Relaxed structures from a DFT study of Ge on Si's site at the Si core of the basal 30° Shockley partial in SiC (P63mc)

They can include metastable forms and reference structures, such as a clean host or a free molecule. Learned potentials proposed many of the starting structures, and made any amorphous part.

The defect in the dipole's cell (C448GeSi447), relaxed in r2SCAN:
896
Lattice="19.1785 -20.1684 -0.681 18.2296 20.1684 0.7312 0 0 12.3107" pbc="T T T"
Si 11.868 0.265 0.047
Si 20.812 -2.199 0.136
C 15.395 -0.33 0.087
C 17.27 -17.957 0.192
Si 20.835 -17.333 0.195
C 20.887 -15.442 0.249
C 20.895 -5.354 0.244
Si 19.104 -4.729 0.23
C 19.048 -2.834 0.161
C 24.433 -2.802 0.185
Si 15.49 -2.219 0.194
Si 26.212 -2.14 0.217
C 15.553 -15.434 0.285
Si 19.113 -14.809 0.26
C 19.14 -12.914 0.291
C 24.501 -12.928 0.314
Si 15.585 -12.288 0.325
Si 20.925 -12.29 0.292
C 15.592 -10.403 0.325
C 20.931 -10.399 0.303
Si 17.369 -9.772 0.302
Si 22.713 -9.764 0.324
C 17.362 -7.879 0.285
C 22.705 -7.864 0.319
Si 15.582 -7.261 0.299
Si 20.918 -7.245 0.285
C 15.562 -5.375 0.272
Si 13.781 -4.756 0.312
Si 24.473 -4.699 0.279
C 13.741 -2.863 0.276
Si 10.249 -2.318 0.337
C 13.806 -12.903 0.364
C 10.257 -10.389 0.427
C 26.288 -10.405 0.384
Si 12.037 -9.774 0.376
C 12.033 -7.892 0.357
Si 10.253 -7.285 0.417
Si 26.284 -7.216 0.395
C 10.249 -5.413 0.421
C 26.28 -5.308 0.364
Si 28.071 -9.77 0.451
C 28.067 -7.859 0.478
Si 8.479 -4.785 0.496
Si 29.899 -4.702 0.546
C 8.486 -2.906 0.535
C 31.676 -5.353 0.598
C 29.95 -2.804 0.611
Si 8.667 0.247 0.592
C 3.22 -2.845 0.666
Si 4.998 -2.222 0.65
Si 31.759 -2.192 0.693
C 5.073 -0.328 0.749
C 31.882 -0.297 0.838
Si 3.325 0.312 0.777
Si 35.421 0.321 0.838
Si 30.144 0.345 0.911
C 3.425 2.202 0.873
Si 7.05 2.787 0.938
C 8.847 2.114 0.989
C 30.203 2.243 1.025
Si 33.74 2.845 0.961
C 7.09 4.684 0.996
Si 5.303 5.337 0.964
Si 7.112 7.859 1.04
Si 28.48 2.972 1.141
Si 10.698 5.296 1.122
Si 32.018 5.375 1.069
C 10.69 7.21 1.124
C 28.491 4.828 1.163
Si 26.711 5.423 1.241
C 26.709 7.3 1.232
Si 12.473 7.852 1.206
Si 28.488 7.906 1.172
C 12.465 9.752 1.216
Si 24.926 10.4 1.228
C 24.929 12.281 1.223
Si 12.474 12.921 1.248
C 24.998 2.253 1.315
C 12.497 4.683 1.259
C 23.182 4.754 1.322
Si 16.077 5.349 1.328
Si 21.404 5.373 1.343
C 16.053 7.245 1.284
C 21.384 7.265 1.309
Si 17.828 7.876 1.304
Si 23.154 7.898 1.284
C 17.819 9.765 1.292
C 23.15 9.777 1.266
Si 14.249 10.388 1.262
Si 19.597 10.399 1.292
C 14.255 12.289 1.282
C 19.604 12.292 1.299
Si 17.828 12.915 1.308
Si 23.159 12.909 1.27
C 17.854 14.804 1.339
C 23.174 14.792 1.301
Si 16.082 15.438 1.339
Si 21.41 15.431 1.337
Si 25.074 0.353 1.436
C 14.34 2.189 1.423
C 19.705 2.216 1.428
Si 12.524 2.785 1.354
Si 17.917 2.837 1.427
Si 23.223 2.866 1.372
C 17.865 4.726 1.358
C 16.133 17.333 1.4
Si 17.923 17.963 1.417
C 23.343 -0.297 1.526
Si 19.806 0.321 1.535
C 18.003 19.859 1.495
C 18.058 -0.321 1.575
Si 14.452 0.298 1.601
C 19.931 -17.959 1.72
Si 18.167 -17.329 1.739
C 16.392 -2.846 1.733
C 21.729 -2.823 1.696
Si 18.148 -2.21 1.687
Si 23.5 -2.182 1.69
C 12.662 -0.352 1.694
C 18.215 -15.439 1.793
Si 16.446 -14.805 1.824
Si 21.792 -14.816 1.797
C 21.818 -12.917 1.828
Si 18.252 -12.29 1.835
C 18.259 -10.402 1.84
Si 20.038 -9.768 1.839
C 14.694 -7.881 1.847
C 20.03 -7.873 1.825
Si 18.247 -7.253 1.817
C 18.224 -5.365 1.781
C 23.581 -5.336 1.82
Si 16.44 -4.739 1.793
Si 21.781 -4.719 1.776
C 27.208 -2.723 1.826
Si 12.828 -2.234 1.808
C 16.471 -12.913 1.855
Si 12.924 -12.274 1.914
Si 23.606 -12.295 1.851
C 12.928 -10.397 1.906
C 23.609 -10.398 1.869
Si 14.702 -9.771 1.867
Si 25.393 -9.763 1.914
C 25.387 -7.852 1.922
Si 12.913 -7.266 1.883
Si 23.597 -7.232 1.862
C 12.894 -5.379 1.867
Si 11.113 -4.758 1.944
Si 27.191 -4.657 1.907
Si 9.364 -9.773 1.975
C 9.362 -7.898 1.962
Si 7.589 -7.276 2.022
Si 28.966 -7.226 2.035
C 7.598 -5.4 2.045
C 11.066 -2.832 1.951
C 28.977 -5.319 2.052
Si 5.838 -4.75 2.105
Si 7.665 -2.259 2.117
Si 29.054 -2.16 2.147
Si 32.584 -4.723 2.16
C 5.876 -2.856 2.163
C 32.637 -2.826 2.23
Si 2.348 -2.209 2.216
C 7.826 -0.368 2.195
Si 34.434 -2.201 2.267
C 2.419 -0.314 2.293
Si 0.667 0.319 2.316
Si 6.025 0.287 2.277
Si 27.636 0.551 2.347
C 34.522 -0.306 2.366
Si 32.764 0.33 2.402
C 6.125 2.174 2.445
Si 4.343 2.819 2.43
C 29.275 -0.293 2.455
C 32.846 2.22 2.496
C 4.394 4.712 2.487
Si 9.78 2.726 2.62
Si 31.093 2.862 2.566
C 9.791 4.645 2.625
C 31.126 4.751 2.614
Si 8.001 5.308 2.559
C 8.008 7.22 2.585
C 27.62 2.37 2.704
Si 29.371 5.42 2.693
C 29.377 7.297 2.703
Si 9.793 7.848 2.653
C 9.788 9.753 2.68
Si 11.57 10.391 2.746
Si 25.852 2.919 2.824
C 25.828 4.793 2.798
Si 13.395 5.328 2.8
Si 24.055 5.398 2.845
C 13.376 7.23 2.76
C 24.043 7.283 2.821
Si 15.155 7.865 2.811
Si 20.494 7.885 2.846
Si 25.818 7.905 2.777
C 15.145 9.758 2.807
C 20.486 9.771 2.829
C 25.815 9.779 2.759
Si 16.926 10.394 2.829
Si 22.262 10.403 2.809
C 11.57 12.299 2.772
C 16.933 12.291 2.842
C 22.268 12.291 2.811
Si 15.154 12.914 2.831
Si 20.496 12.915 2.839
C 11.607 2.135 2.896
C 22.356 2.23 2.93
C 15.191 4.713 2.868
C 20.527 4.737 2.893
Si 18.745 5.361 2.89
C 18.721 7.255 2.85
C 15.18 14.807 2.862
C 20.517 14.801 2.87
Si 18.75 15.436 2.888
C 18.796 17.33 2.945
C 26.055 -0.247 2.99
Si 22.446 0.335 3.046
C 17.037 2.206 2.976
Si 15.239 2.824 2.95
Si 20.576 2.848 2.952
C 15.403 -0.334 3.132
C 20.699 -0.311 3.093
Si 17.149 0.311 3.089
C 19.049 -2.834 3.24
Si 20.814 -2.199 3.214
C 17.27 -17.957 3.269
Si 20.836 -17.333 3.271
C 20.887 -15.443 3.326
Si 19.113 -14.809 3.337
C 15.562 -5.376 3.346
C 20.895 -5.354 3.322
Si 19.104 -4.729 3.309
C 13.742 -2.867 3.333
C 24.448 -2.788 3.262
Si 15.49 -2.223 3.259
Si 26.238 -2.118 3.284
Si 11.791 0.254 3.295
C 15.553 -15.434 3.362
C 13.807 -12.903 3.441
C 19.141 -12.914 3.368
C 24.499 -12.925 3.392
Si 15.585 -12.288 3.401
Si 20.925 -12.291 3.369
C 15.592 -10.404 3.4
C 20.931 -10.399 3.38
Si 17.369 -9.772 3.379
Si 22.713 -9.765 3.402
C 12.033 -7.892 3.434
C 17.362 -7.88 3.361
C 22.704 -7.864 3.396
Si 15.582 -7.261 3.376
Si 20.917 -7.245 3.363
C 26.282 -5.302 3.436
Si 13.782 -4.758 3.384
Si 24.479 -4.691 3.356
C 10.257 -10.388 3.505
C 26.288 -10.406 3.462
Si 12.037 -9.774 3.452
Si 28.071 -9.77 3.528
Si 10.253 -7.287 3.486
Si 26.285 -7.214 3.469
C 10.248 -5.416 3.492
C 28.067 -7.857 3.555
Si 8.476 -4.791 3.584
Si 29.895 -4.701 3.627
C 8.474 -2.917 3.646
Si 10.228 -2.317 3.598
C 31.674 -5.351 3.675
C 3.22 -2.844 3.737
C 29.939 -2.804 3.695
Si 4.999 -2.222 3.72
Si 31.751 -2.187 3.775
C 5.082 -0.327 3.792
Si 3.329 0.311 3.834
Si 8.593 0.262 3.841
C 31.861 -0.293 3.933
Si 35.424 0.321 3.916
C 3.427 2.201 3.948
Si 30.103 0.353 4.005
Si 7.036 2.802 4.023
Si 33.74 2.846 4.038
Si 5.299 5.342 4.043
C 8.812 2.138 4.086
C 30.205 2.241 4.109
C 7.082 4.694 4.075
Si 32.019 5.375 4.146
Si 7.111 7.859 4.118
C 10.218 -0.507 4.16
Si 28.475 2.931 4.227
C 28.487 4.806 4.243
Si 10.7 5.296 4.197
C 10.691 7.21 4.2
Si 28.487 7.909 4.25
C 12.503 4.687 4.33
Si 26.713 5.418 4.318
C 26.71 7.297 4.309
Si 12.473 7.851 4.283
C 12.465 9.752 4.294
C 23.15 9.777 4.343
Si 14.249 10.389 4.339
Si 24.927 10.401 4.304
C 24.929 12.282 4.3
Si 12.473 12.922 4.326
Si 23.159 12.909 4.345
C 24.998 2.263 4.389
Si 12.537 2.795 4.426
Si 23.224 2.867 4.446
C 17.864 4.725 4.437
C 23.182 4.755 4.399
Si 16.076 5.348 4.406
Si 21.404 5.374 4.42
C 16.052 7.244 4.361
C 21.384 7.266 4.387
Si 17.828 7.876 4.382
Si 23.154 7.898 4.361
C 17.818 9.765 4.37
Si 19.597 10.399 4.37
C 14.254 12.29 4.36
C 19.604 12.292 4.377
Si 17.828 12.915 4.386
C 17.854 14.804 4.417
C 23.174 14.792 4.373
Si 16.083 15.438 4.416
Si 21.41 15.431 4.412
Si 25.114 0.371 4.497
C 14.357 2.191 4.495
C 19.703 2.216 4.507
Si 17.915 2.835 4.505
C 16.136 17.333 4.478
Si 17.924 17.963 4.495
C 23.363 -0.288 4.587
Si 19.796 0.32 4.614
C 18.004 19.859 4.575
C 18.04 -0.32 4.655
Si 14.537 0.297 4.663
C 19.934 -17.96 4.798
Si 18.168 -17.33 4.817
C 16.381 -2.843 4.811
C 21.733 -2.82 4.771
Si 18.141 -2.209 4.764
Si 23.506 -2.174 4.762
C 12.847 -0.367 4.751
C 18.216 -15.44 4.871
Si 16.446 -14.805 4.902
Si 21.789 -14.812 4.876
C 16.47 -12.912 4.932
C 21.817 -12.915 4.906
Si 18.251 -12.29 4.912
Si 23.606 -12.295 4.929
C 18.259 -10.402 4.918
C 23.609 -10.398 4.947
Si 14.707 -9.777 4.945
Si 20.038 -9.769 4.916
C 14.705 -7.893 4.925
C 20.028 -7.873 4.902
Si 18.245 -7.253 4.894
Si 23.597 -7.232 4.937
C 12.928 -5.419 4.945
C 18.221 -5.364 4.858
C 23.582 -5.336 4.894
Si 16.435 -4.738 4.871
Si 21.784 -4.717 4.852
C 27.199 -2.732 4.892
Si 12.873 -2.261 4.881
Si 12.925 -12.273 4.99
C 12.929 -10.395 4.984
Si 25.393 -9.762 4.991
C 9.365 -7.89 5.04
C 25.387 -7.85 4.997
Si 12.93 -7.286 4.961
Si 11.154 -4.838 5.018
Si 27.189 -4.66 4.982
C 11.167 -3.009 5.02
Si 9.366 -9.77 5.053
Si 7.588 -7.278 5.101
Si 28.965 -7.227 5.112
C 7.59 -5.405 5.125
C 28.974 -5.322 5.13
Si 5.829 -4.756 5.183
Si 32.586 -4.724 5.236
C 5.843 -2.87 5.243
Si 7.602 -2.251 5.199
Si 29.025 -2.148 5.223
C 32.642 -2.828 5.302
Si 2.355 -2.209 5.294
Si 34.437 -2.201 5.342
C 7.614 -0.358 5.295
C 2.438 -0.314 5.37
C 34.528 -0.306 5.441
Si 0.675 0.317 5.394
Si 5.928 0.303 5.368
C 29.163 -0.262 5.515
Si 32.775 0.331 5.471
C 6.1 2.188 5.525
Si 4.333 2.831 5.51
C 32.849 2.221 5.573
Si 31.097 2.865 5.639
C 4.388 4.72 5.566
Si 8.002 5.309 5.636
Si 9.799 2.739 5.687
C 9.797 4.652 5.702
C 31.127 4.753 5.691
C 8.008 7.221 5.663
Si 9.793 7.847 5.731
C 27.591 2.378 5.775
Si 29.373 5.424 5.762
C 13.374 7.228 5.839
C 29.378 7.3 5.777
C 9.788 9.753 5.757
C 25.816 9.781 5.836
Si 11.57 10.391 5.823
C 11.57 12.299 5.85
C 10.244 -0.516 5.9
Si 25.837 2.933 5.897
C 15.189 4.712 5.948
C 25.822 4.802 5.876
Si 13.393 5.325 5.88
Si 24.051 5.403 5.922
C 18.722 7.255 5.927
C 24.042 7.286 5.898
Si 15.154 7.864 5.888
Si 20.494 7.885 5.923
Si 25.818 7.906 5.853
C 15.144 9.758 5.884
C 20.487 9.771 5.907
Si 16.926 10.393 5.906
Si 22.263 10.403 5.887
C 16.933 12.29 5.92
C 22.269 12.292 5.888
Si 15.154 12.914 5.908
Si 20.496 12.915 5.917
C 15.181 14.806 5.94
C 20.519 14.802 5.948
C 25.95 -0.282 6.048
C 11.637 2.153 5.956
C 22.359 2.231 6.007
Si 15.235 2.822 6.031
Si 20.578 2.848 6.029
C 20.528 4.736 5.97
Si 18.746 5.361 5.967
Si 18.751 15.436 5.966
C 18.799 17.331 6.024
Si 22.455 0.336 6.113
Si 27.592 0.559 6.139
C 17.035 2.206 6.058
C 15.395 -0.33 6.243
C 20.705 -0.311 6.165
Si 11.868 0.264 6.202
Si 17.145 0.311 6.187
C 17.27 -17.957 6.347
C 19.048 -2.834 6.313
C 24.434 -2.801 6.342
Si 15.49 -2.219 6.349
Si 20.812 -2.2 6.287
Si 26.213 -2.138 6.344
Si 20.834 -17.333 6.351
C 15.552 -15.434 6.441
C 20.887 -15.442 6.404
Si 19.113 -14.809 6.415
C 19.14 -12.914 6.446
Si 20.925 -12.29 6.447
C 17.362 -7.879 6.44
Si 20.917 -7.245 6.439
C 15.562 -5.375 6.427
C 20.895 -5.355 6.397
Si 19.104 -4.729 6.384
Si 24.473 -4.699 6.434
C 13.741 -2.863 6.431
C 13.806 -12.903 6.519
C 24.501 -12.928 6.469
Si 15.585 -12.288 6.48
C 15.592 -10.403 6.481
C 20.931 -10.399 6.458
C 26.288 -10.405 6.54
Si 12.037 -9.774 6.531
Si 17.369 -9.772 6.458
Si 22.713 -9.765 6.479
C 12.033 -7.892 6.512
C 22.705 -7.864 6.472
Si 15.582 -7.261 6.454
Si 26.284 -7.215 6.547
C 26.28 -5.305 6.512
Si 13.781 -4.756 6.467
Si 10.249 -2.318 6.492
C 10.257 -10.389 6.582
Si 28.071 -9.77 6.606
C 28.067 -7.858 6.632
Si 10.253 -7.285 6.573
C 10.249 -5.413 6.577
Si 8.479 -4.785 6.651
Si 29.899 -4.7 6.698
C 8.486 -2.906 6.691
Si 8.666 0.247 6.747
C 31.676 -5.352 6.752
C 3.22 -2.845 6.821
C 29.951 -2.802 6.754
Si 4.998 -2.222 6.806
Si 31.76 -2.192 6.843
C 5.073 -0.328 6.904
Si 3.325 0.312 6.933
C 31.881 -0.296 6.992
Si 35.422 0.321 6.993
C 3.425 2.202 7.029
Si 30.143 0.345 7.065
C 8.847 2.114 7.145
Si 7.05 2.787 7.093
Si 33.74 2.846 7.117
Si 5.303 5.337 7.12
C 30.203 2.244 7.18
C 7.09 4.684 7.151
Si 32.018 5.375 7.224
Si 7.112 7.859 7.196
Si 28.482 2.978 7.293
C 28.492 4.833 7.316
Si 10.698 5.296 7.278
C 10.69 7.21 7.279
Si 28.488 7.906 7.327
C 12.497 4.683 7.414
Si 26.71 5.424 7.395
C 16.053 7.245 7.439
C 26.709 7.3 7.387
Si 12.473 7.852 7.361
Si 23.154 7.898 7.439
C 12.465 9.752 7.371
C 17.819 9.765 7.447
C 23.15 9.777 7.421
Si 14.249 10.389 7.417
Si 19.597 10.399 7.447
Si 24.927 10.4 7.383
C 14.255 12.29 7.437
C 24.929 12.281 7.378
Si 12.474 12.921 7.403
Si 23.159 12.909 7.425
C 24.996 2.262 7.467
Si 12.524 2.785 7.51
Si 23.221 2.869 7.526
C 17.865 4.726 7.514
C 23.181 4.756 7.477
Si 16.077 5.349 7.483
Si 21.403 5.374 7.498
C 21.384 7.266 7.465
Si 17.828 7.876 7.459
C 19.604 12.292 7.455
Si 17.828 12.915 7.463
C 17.854 14.804 7.495
C 23.174 14.792 7.456
Si 16.082 15.438 7.494
Si 21.41 15.431 7.492
Si 25.067 0.365 7.586
C 14.34 2.189 7.578
C 19.706 2.216 7.583
Si 17.917 2.837 7.582
C 16.134 17.334 7.555
Si 17.923 17.963 7.572
C 18.058 -0.322 7.73
C 23.339 -0.296 7.68
Si 19.806 0.321 7.69
C 18.003 19.859 7.651
C 21.72 -2.823 7.846
Si 18.148 -2.21 7.841
Si 23.487 -2.183 7.839
C 12.663 -0.352 7.85
Si 14.452 0.298 7.756
C 19.931 -17.959 7.876
Si 18.167 -17.329 7.894
C 18.215 -15.439 7.949
C 18.225 -5.365 7.936
Si 16.441 -4.739 7.948
Si 21.779 -4.719 7.93
C 16.392 -2.846 7.888
C 27.241 -2.737 7.925
Si 16.446 -14.805 7.979
Si 21.792 -14.816 7.953
C 16.471 -12.913 8.01
C 21.818 -12.917 7.984
Si 18.251 -12.29 7.99
Si 23.606 -12.295 8.006
C 18.26 -10.402 7.995
C 23.61 -10.397 8.024
Si 14.703 -9.771 8.022
Si 20.038 -9.768 7.994
C 14.695 -7.88 8.003
C 20.03 -7.872 7.98
Si 12.913 -7.266 8.039
Si 18.247 -7.253 7.972
Si 23.596 -7.234 8.015
C 12.894 -5.379 8.023
C 23.578 -5.341 7.972
Si 12.828 -2.234 7.963
Si 12.924 -12.274 8.069
C 12.928 -10.397 8.062
Si 9.364 -9.774 8.13
Si 25.394 -9.761 8.07
C 9.362 -7.898 8.117
C 25.388 -7.849 8.076
Si 11.113 -4.758 8.099
Si 27.197 -4.661 8.051
C 11.067 -2.832 8.106
Si 7.589 -7.276 8.177
Si 28.968 -7.227 8.189
C 7.598 -5.4 8.2
C 28.98 -5.323 8.206
Si 5.838 -4.75 8.26
Si 32.583 -4.723 8.315
C 5.876 -2.856 8.319
Si 7.665 -2.259 8.272
Si 29.063 -2.161 8.29
C 32.635 -2.826 8.383
Si 2.348 -2.209 8.371
Si 34.433 -2.201 8.422
C 7.826 -0.368 8.351
C 2.419 -0.314 8.449
Si 6.025 0.287 8.432
C 34.522 -0.306 8.521
Si 0.667 0.319 8.472
Si 27.641 0.569 8.497
C 29.272 -0.292 8.61
Si 32.763 0.33 8.557
C 6.125 2.174 8.6
Si 4.343 2.819 8.585
C 4.394 4.712 8.643
C 32.845 2.22 8.651
Si 31.093 2.862 8.721
Si 8.001 5.309 8.715
C 8.008 7.221 8.74
Si 9.78 2.726 8.775
C 9.791 4.645 8.781
C 31.125 4.751 8.77
Si 29.371 5.421 8.849
Si 9.793 7.848 8.808
C 9.787 9.754 8.835
C 27.623 2.383 8.856
C 13.376 7.23 8.915
C 29.377 7.298 8.859
Si 25.818 7.905 8.932
C 25.815 9.779 8.914
Si 11.57 10.39 8.901
C 11.571 12.298 8.927
Si 25.851 2.923 8.979
C 15.191 4.713 9.023
C 20.527 4.737 9.049
C 25.827 4.796 8.953
Si 13.395 5.328 8.955
Si 18.745 5.361 9.045
Si 24.054 5.4 9
C 18.721 7.255 9.005
C 24.043 7.284 8.976
Si 15.155 7.865 8.966
Si 20.493 7.885 9.001
C 15.145 9.758 8.962
C 20.486 9.771 8.985
Si 16.926 10.394 8.984
Si 22.262 10.403 8.965
C 16.933 12.291 8.998
C 22.268 12.291 8.966
Si 15.154 12.914 8.986
Si 20.496 12.915 8.994
C 15.18 14.807 9.017
C 20.517 14.801 9.025
Si 18.75 15.436 9.043
C 26.048 -0.18 9.139
C 11.607 2.135 9.052
C 17.037 2.206 9.131
C 22.356 2.232 9.085
Si 15.239 2.823 9.106
Si 20.576 2.848 9.108
C 18.796 17.33 9.101
C 20.698 -0.311 9.248
Si 17.149 0.31 9.244
Si 22.445 0.337 9.201
C 15.403 -0.335 9.287
C 17.27 -17.957 9.424
Si 20.836 -17.333 9.427
C 19.047 -2.834 9.395
C 24.384 -2.809 9.415
Si 15.491 -2.223 9.414
Si 20.811 -2.199 9.369
C 15.553 -15.434 9.518
C 20.888 -15.443 9.482
Si 19.113 -14.809 9.492
C 19.141 -12.914 9.524
C 24.499 -12.924 9.547
Si 20.925 -12.29 9.524
C 20.931 -10.399 9.536
Si 17.369 -9.772 9.535
C 17.362 -7.879 9.516
Si 15.583 -7.261 9.532
Si 20.918 -7.245 9.518
C 15.563 -5.376 9.502
C 20.895 -5.354 9.477
Si 13.783 -4.758 9.54
Si 19.103 -4.729 9.464
Si 24.468 -4.699 9.51
C 13.742 -2.867 9.488
Ge 26.24 -2.116 9.457
Si 11.792 0.254 9.451
C 13.806 -12.903 9.597
Si 15.585 -12.288 9.556
C 15.592 -10.403 9.555
C 26.288 -10.405 9.617
Si 12.037 -9.774 9.607
Si 22.713 -9.765 9.557
C 12.033 -7.892 9.589
C 22.705 -7.864 9.551
Si 10.253 -7.287 9.641
Si 26.285 -7.209 9.625
C 10.248 -5.416 9.647
C 26.284 -5.291 9.591
C 10.257 -10.388 9.661
Si 28.071 -9.769 9.684
C 28.067 -7.856 9.71
Si 8.476 -4.791 9.74
C 31.674 -5.352 9.83
Si 29.895 -4.703 9.782
C 8.474 -2.917 9.801
C 29.937 -2.805 9.849
Si 10.229 -2.317 9.753
C 3.22 -2.844 9.893
Si 4.999 -2.222 9.875
Si 31.75 -2.188 9.929
C 5.082 -0.327 9.947
Si 3.329 0.311 9.99
Si 8.593 0.262 9.996
C 31.861 -0.293 10.088
Si 35.423 0.321 10.071
C 3.427 2.201 10.103
Si 30.102 0.352 10.161
C 8.812 2.138 10.241
Si 7.036 2.802 10.178
Si 33.74 2.846 10.194
C 7.082 4.694 10.231
Si 5.299 5.342 10.198
C 10.218 -0.507 10.315
C 30.205 2.241 10.264
Si 32.019 5.375 10.302
Si 7.111 7.859 10.274
Si 28.476 2.932 10.383
C 28.487 4.806 10.4
Si 10.7 5.296 10.352
C 10.691 7.21 10.355
Si 12.473 7.851 10.438
Si 28.487 7.908 10.406
C 12.466 9.751 10.449
C 24.994 2.274 10.548
C 12.503 4.687 10.485
Si 26.713 5.418 10.474
C 16.052 7.245 10.517
C 21.384 7.267 10.542
C 26.71 7.297 10.465
Si 17.828 7.876 10.537
Si 23.154 7.898 10.517
C 17.818 9.765 10.525
C 23.15 9.778 10.498
Si 14.249 10.389 10.495
Si 19.597 10.399 10.525
Si 24.927 10.401 10.46
C 14.255 12.29 10.515
C 19.604 12.292 10.533
C 24.929 12.282 10.455
Si 12.474 12.921 10.481
Si 17.828 12.915 10.542
Si 23.159 12.909 10.501
C 23.174 14.792 10.529
Si 12.537 2.795 10.581
Si 23.221 2.871 10.603
C 17.864 4.725 10.592
C 23.18 4.758 10.554
Si 16.076 5.348 10.561
Si 21.403 5.375 10.575
C 17.854 14.804 10.573
Si 16.082 15.437 10.572
Si 21.41 15.431 10.567
C 16.134 17.333 10.633
C 23.363 -0.287 10.742
Si 25.109 0.386 10.657
C 14.357 2.191 10.65
C 19.703 2.216 10.662
Si 17.915 2.835 10.661
Si 17.923 17.963 10.65
C 18.003 19.859 10.73
C 18.04 -0.32 10.811
Si 14.537 0.297 10.818
Si 19.796 0.32 10.77
C 21.723 -2.82 10.931
Si 18.141 -2.209 10.92
Si 23.491 -2.174 10.923
C 12.847 -0.367 10.906
C 19.933 -17.96 10.953
Si 18.167 -17.33 10.972
C 18.216 -15.44 11.026
Si 21.789 -14.812 11.031
C 18.221 -5.364 11.014
Si 16.436 -4.738 11.027
Si 21.781 -4.717 11.009
C 16.382 -2.843 10.967
Si 12.873 -2.261 11.037
Si 16.446 -14.805 11.057
C 16.47 -12.912 11.088
C 21.817 -12.914 11.062
Si 12.925 -12.273 11.146
Si 18.251 -12.29 11.068
Si 23.606 -12.295 11.084
C 12.929 -10.396 11.139
C 18.259 -10.402 11.073
C 23.61 -10.397 11.103
Si 14.707 -9.777 11.1
Si 20.038 -9.769 11.072
Si 25.394 -9.761 11.147
C 14.706 -7.893 11.08
C 20.029 -7.872 11.058
Si 12.93 -7.286 11.116
Si 18.246 -7.253 11.05
Si 23.596 -7.234 11.094
C 12.928 -5.418 11.1
C 23.58 -5.34 11.052
C 27.233 -2.758 11.118
Si 9.366 -9.77 11.208
C 9.365 -7.89 11.196
C 25.388 -7.848 11.153
Si 11.154 -4.838 11.173
Si 27.196 -4.671 11.15
C 11.167 -3.008 11.176
Si 7.588 -7.277 11.256
Si 28.968 -7.231 11.268
C 7.59 -5.405 11.281
C 28.979 -5.33 11.287
Si 5.829 -4.756 11.339
Si 32.584 -4.724 11.392
C 5.843 -2.87 11.398
Si 7.602 -2.251 11.354
Si 2.355 -2.209 11.449
Si 29.038 -2.152 11.39
C 32.638 -2.829 11.459
Si 34.435 -2.201 11.498
C 7.614 -0.358 11.451
C 2.438 -0.313 11.525
Si 0.675 0.317 11.549
Si 5.928 0.303 11.524
C 34.528 -0.306 11.596
Si 32.775 0.331 11.626
C 29.165 -0.264 11.672
C 6.101 2.188 11.68
C 32.849 2.221 11.728
Si 4.333 2.831 11.665
C 4.388 4.72 11.721
Si 9.799 2.739 11.842
Si 31.097 2.864 11.795
C 31.127 4.752 11.846
Si 8.002 5.309 11.792
C 8.008 7.221 11.818
C 27.591 2.373 11.932
C 9.797 4.652 11.858
Si 29.372 5.423 11.919
C 29.378 7.299 11.933
Si 9.793 7.848 11.886
C 9.788 9.754 11.912
C 25.823 4.802 12.033
Si 13.393 5.325 12.036
C 13.374 7.228 11.994
Si 15.154 7.864 12.044
Si 25.818 7.906 12.009
C 15.144 9.758 12.04
C 25.816 9.781 11.991
Si 11.571 10.39 11.979
Si 22.263 10.403 12.042
C 11.572 12.297 12.005
C 22.269 12.292 12.044
C 10.244 -0.516 12.055
C 11.638 2.154 12.111
Si 25.838 2.933 12.056
C 15.189 4.712 12.104
C 20.528 4.737 12.126
Si 18.746 5.361 12.123
Si 24.051 5.403 12.078
C 18.722 7.255 12.083
C 24.042 7.286 12.054
Si 20.494 7.885 12.079
C 20.487 9.771 12.063
Si 16.926 10.393 12.062
C 16.933 12.29 12.075
Si 15.154 12.914 12.064
Si 20.496 12.915 12.072
C 15.18 14.806 12.095
C 20.519 14.803 12.103
Si 18.751 15.436 12.121
C 25.95 -0.287 12.199
C 17.035 2.206 12.213
C 22.359 2.231 12.163
Si 15.235 2.822 12.186
Si 20.578 2.848 12.185
C 18.799 17.331 12.179
C 20.706 -0.311 12.322
Si 17.145 0.311 12.342
Si 22.456 0.337 12.269
Si 27.591 0.553 12.296
